{"compound": "cubic In4Sn4Bi3Sb", "space_group": "P-43m", "method": "PET-OMat-S (machine-learned potential)", "V/N [Å^3/atom]": 34.6}
{"compound": "1T-chromium ditelluride", "system": "isolated sheet, 2-layer stack", "method": "rev-vdW-DF2", "mean distance to the closest neighbouring atom [Å]": 2.685, "thickness d from the bottommost to the topmost atom [Å]": 9.294, "average spacing between neighboring layers [Å]": 6.111}